Calculated properties

TlMnRhSe3 (space group Cmcm, #63) by r2SCAN → distance to the convex hull 77 meV atom⁻¹, cohesion energy 3.63 eV/atom, mass per unit volume 7.25 g/cm³, DFT+SOC formation energy -0.551 eV/atom
K4CaSi3O9 (space group Ama2, #40) by r2SCAN → calculated Eg 4.93 eV